DFT results

[HISS] CsRbGeBr2Cl2 (I4mm) (remark: doubtful: the cell and its end members may not have kept one structure): energy of mixing ΔE_mix (reference states: CsRbGeBr4 and CsRbGeCl4, both in space group I4mm) = 18.80 meV/atom